{"formula": "diamond cubic silicon", "case": "Si self-interstitial (Si_i), charge -1, spin 1/2, about C2v symmetry, nucleus: Si with 4 Si at 2.36 Å, 5.37 Å from the atom with the most spin, mean of 4 alike", "xc": "r2SCAN on HSE06 geometries", "remark": "probably depends on the cell's size; sensitive to the k-mesh; the isotropic part lacks core polarization", "Fermi-contact hyperfine coupling a for silicon-29 [MHz]": -7.10, "axial component b of the ²⁹Si hyperfine tensor (A∥ = a + 2b) [MHz]": -0.24}